compound; symmetry; case; functional; remark; result
clean NiSi(010) surface (indexed in Pnma with b as the shortest axis); -; N atom (bonded to 2 C and Si, and to Si of the surface) of intact adsorbed SiH2(NMe2)2, adsorbed at an areal density of 0.89/nm²; PBEsol ΔSCF on r2SCAN+rVV10 geometries; "not checked against measurements; the thin slab distorts; the surface is metastable, as it has a lower form"; core-level N 1s binding-energy shift (relative to N bonded to 2 C and Si in gaseous SiH2(NMe2)2, after adding the adsorbate-free surface's work function) 0.64 eV
4H-SiC; P63mc; Zn on Si's site, 4H polytype, hexagonal (h) Si site, charge -2, no free-carrier scattering, 1e20 defects/cm³, averaged over directions; PBEsol (partly with r2SCAN force constants) + T-matrix and Boltzmann transport; "the same calculation in r2SCAN missed its lab check on dopants that give free carriers; the defect's scattering is probably a little low; from a small supercell, whose images affect the defect strongly"; "lattice thermal conductivity at 300 K (free paths limited by boundaries to 20 nm) 24.6 W/(m K); lattice thermal conductivity at 300 K (free paths limited by boundaries to 100 nm) 52.2 W/(m K); lattice thermal conductivity at 300 K (free paths limited by boundaries to 1000 nm) 93.1 W/(m K)"
gallium–strontium neutral-atom pair in isolation; -; positive sign corresponds to δ+ on Sr, lowest electronic state obtained; scalar-relativistic r2SCAN; -; "dipole moment (1.2 Å apart) 6.80 D; dipole moment (1.3 Å apart) 7.00 D; dipole moment (1.4 Å apart) 7.18 D; dipole moment (1.5 Å apart) 7.34 D; dipole moment (1.6 Å apart) 7.51 D; dipole moment (1.8 Å apart) 1.36 D"
Mo(110) with half a monolayer of O adsorbed at three-fold hollows in a (2×1) pattern; -; "surface Mo atom (bonded to H, O and 10 Mo; 1.1 Å below the adsorbate-free surface's top heavy atom) beside the adsorbed product of the step NH3 → NH2* + H* (NH3 dissociates at a bond to H), adsorbed at an areal density of 0.89/nm²"; r2SCAN+rVV10; the product may have lower forms; "bond length Mo-H 1.87 Å; bond length Mo-O 2.04 Å; shortest bond length Mo-Mo 2.64 Å; longest bond length Mo-Mo 3.21 Å"
gaseous TaMe; -; name: methyltantalum; ωB97M-V//ωB97X-D3(BJ); the singlet is spin-contaminated, so the true gap is probably about twice this; electronic energy of the singlet relative to the triplet 0.33 eV
amorphous SiO2 with 4.1 OH per nm²; -; "reaction Mo(cht)(CO)3 → Mo(cht)(CO)2* + CO (Mo(cht)(CO)3 = tricarbonyl(cycloheptatriene)molybdenum) at a full inhibitor layer of acetic acid (bound by AcOH + OH* → C2H3O2* + H2O; 3.4 per nm²), less one molecule per cell,, 1.45 nm² cell, gas at 10 Pa"; transition-state theory on rev-vdW-DF2//r2SCAN+rVV10; "not checked against measurements; from a constrained structure, not a true saddle; one patch of a glass that a learned potential made; the slab has a lower form; with estimated vibrations"; log10 of the rate constant of the reaction from the adsorbed state in s⁻¹ (250 °C) -8.9
IGZO; P2/m; indium vacancy (V_In), cation-ordered structure, In site coordinated by 6 O, average distance 2.19 Å, total magnetic moment 2 μB for q = -1 and 1 μB for q = -2; r2SCAN + one-dimensional multiphonon theory with HSE06 coupling; "one charge is never the lowest (negative U); from an extrapolated curve; near or past the s-wave limit, so it only shows fast capture; such values missed their lab check badly, and real capture can be far faster"; direct multiphonon capture cross-section at 300 K (hole capture at charge -2) 4e-14 cm²
cleavage of chlorine from surface-bound SiCl3F, with SiCl2F and Cl both staying adsorbed, on C54-TiSi2(111) terminated by silicon; -; -; RPBE//rev-vdW-DF2; not checked against measurements; reaction energy (each species adsorbed separately) -0.20 eV
protonolysis reaction NbCl5 + (CH3)2NNH2 → Nb(CH3N(CH3)NH)Cl4 + HCl in the gas phase; -; -; ωB97M-V//ωB97X-D3(BJ); -; "Eckart tunneling factor at the highest transition state (100 °C) 1; Eckart tunneling factor at the highest transition state (200 °C) 1; Eckart tunneling factor at the highest transition state (300 °C) 1; Eckart tunneling factor at the highest transition state (400 °C) 1"
In in fcc Cu: grain-boundary diffusion, Σ9 (221)[1-10] symmetric tilt; -; -; DFT-r2SCAN; this method missed its lab check; "migration barrier of the pair of substitutional In and a vacancy on Cu sites (along [1-10]) 0.87 eV; migration barrier of the In interstitial or interstitialcy (along [1-10]) 0.52 eV"
InF3(01-12); -; reaction In* + 3 F* + H2(g) → In vacancy + InHF2(g) + HF(g) at a top In atom (originally bonded to 6 F), 1.17 nm² cell; ωB97M-V//r2SCAN+rVV10; r2SCAN+rVV10 missed its lab check on which materials etch; overall reaction energy per atom removed 4.86 eV
rearrangement of Hf(NH2)Cl3* into Hf(HCl)(NH)Cl2* on the Hf/N termination of HfN(100); -; -; r2SCAN+rVV10//rev-vdW-DF2; "the same calculation in rev-vdW-DF2 missed its lab check; the program warned about an electronic state"; activation barrier from the adsorbed reactant 3.20 eV
gaseous (CF3)2C=CH2; -; name: hexafluoroisobutene; PBE0-D3(BJ)//ωB97X-D3(BJ); this method's mean absolute error is over its lab check's limit; adiabatic electron affinity 0.49 eV
gas-phase dissociative ionization e⁻ + AlMe(NMe2)2 → AlMe(NMe2) + NMe2⁺ + 2 e⁻; -; -; r2SCAN-D4//ωB97X-D3(BJ); "not checked against measurements; a ground state's spin is unsure; the ion is taken intact, though it has a lower isomer"; thermochemical threshold energy at 0 K 12.20 eV
lutetium-doped GaN, rocksalt phase, doping level 50% of cation sites; -; fully relaxed, single Ga24Lu24N48 SQS; DFT-PBEsol; the same calculation in r2SCAN+rVV10 missed its lab check; energy relative to the wurtzite phase 207.8 meV per formula unit
silicon; Fd-3m; H interstitial at the 30° Shockley partial dislocation, Burgers vector 1/6⟨112⟩, line along ⟨110⟩, glide plane (111), core structure: glide set, with its core atoms paired along the line, one defect per 15.4 Å of line; DFT-r2SCAN; -; "distance from H to its nearest atom (in the bulk, charge +1) 1.59 Å; Löwdin charge of H (in the bulk, charge +1) -0.11 e"
iridium; Fm-3m; Cu_Ir-C_i pair, 108-atom host supercell; DFT-r2SCAN; "not checked against measurements; only an order of magnitude, with no vibrational entropy"; "log10 of the equilibrium pairing constant (the pairs' concentration over the product of the lone atoms', all per host atom, in dilute solution at 100 °C) 6.6; log10 of the equilibrium pairing constant (the pairs' concentration over the product of the lone atoms', all per host atom, in dilute solution at 400 °C) 4.0"
initially clean rutile TiO2(110) with 7.8 adsorbed HCl molecules per nm²; -; removal of one surface atom as H2O(g), A = 1.15 nm² per surface cell; r2SCAN+rVV10; "not checked against measurements; a rebuilt layer, which a real surface needn't reach; an upper bound; sensitive to the slab's thickness"; removal energy (at the easiest site found, with any ligands taken from the surface) 0.84 eV
non-crystalline Al3O3N; -; one H2 molecule, at rest in the deepest energy well of a single cell, centered 2.21 Å from the closest atom of the undisturbed matrix, with a closest contact of 2.04 Å between H and O; r2SCAN+rVV10; "a learned potential made the glass; for the intact gas, which may also react with the glass"; "Bader charge of the molecule -0.04 e; bond length in the molecule 0.747 Å; largest displacement of an atom of the glass 0.10 Å; strain energy of the glass 0.07 eV"
short-circuited Mo(110)/HfO2(001)/Mo(110) capacitor with a polar Pca2_1 film; -; 6 cation layers thick, bcc Mo strained to match the film, single domain with abrupt interfaces, polarization relative to cubic fluorite; r2SCAN+rVV10; not checked against measurements; mean out-of-plane polar cation-anion offset in the bulk 0.29 Å
one Ar atom on free-standing monolayer h-BN with a divacancy; -; -; transition-state theory on r2SCAN+rVV10; "not checked against measurements; bonds of the sheet break open; rough, by a factor of ten or more; no tunnelling"; "log10 of the rate of crossing the barrier through the sheet in s⁻¹ (per opening, from the gas at 1 bar, 25 °C) -40.0; log10 of the prefactor for crossing the barrier through the sheet in s⁻¹ (per opening, from the gas at 1 bar, 25 °C) 5.3; log10 of the rate of crossing the barrier through the sheet in s⁻¹ (per opening, from the gas at 1 bar, 400 °C) -14.5; log10 of the prefactor for crossing the barrier through the sheet in s⁻¹ (per opening, from the gas at 1 bar, 400 °C) 5.6"
water attack facilitated by H2SO4(aq) on the SiN_x model cluster SiF3-N(SiH3)2 with rupture of the Si–N bond; -; 3 additional explicit water molecules, 1 M preassociated etchant, alternative associative pathway, not the lowest path found; LC-ωPBE-D3(BJ)/SMD//B3LYP-D4; "this method missed its lab check; ωB97M-V's Si-N barriers are far below those from measured etch rates"; Gibbs energy barrier at 25 °C (largest rise from the reactants or any minimum reached first) 47.3 kJ/mol
amorphous multicomponent oxide with In, Ga and Zn cations in a mole ratio of 2:2:1; -; O atom (bonded to 2 In, 1 Ga and 1 Zn at 1.91 to 2.54 Å), melt-quench model no. 3, without defects; DFT-r2SCAN; "such values missed their lab check; a learned potential made the glass"; "quadrupole coupling C_Q of ¹⁷O 3.87 MHz; field-gradient asymmetry η 0.25"
amorphous In-Ga oxide (In:Ga = 1:1); -; In atom (bonded to 6 O at 2.06 to 2.39 Å), defect-free, quenched sample 2; r2SCAN with semicore states; "such values missed their lab check, which had only other elements; a learned potential made the glass"; quadrupole coupling C_Q of ¹¹⁵In -237 MHz